formula & case & theory & remark & log10 of the rate constant of crossing the barrier in s⁻¹ (from the adsorbed state, 300 °C) & log10 of the rate constant of crossing the barrier in s⁻¹ (from the adsorbed state, 400 °C) \\
\hline
α-cristobalite SiO2(101) with 4.9 single silanols per nm² & reaction O-SiH2Me* + O3 → O-SiHMe(OOOH)* (oxidant's insertion; following O-H* + SiH3Me → O-SiH2Me* + H2; the grafted Si is bonded to one O of the surface), 1.63 nm² cell & transition-state theory on HSE06-D3(BJ)//r2SCAN+rVV10 & not checked against measurements; one determinant describes ozone poorly & 8.9 & 9.3 \\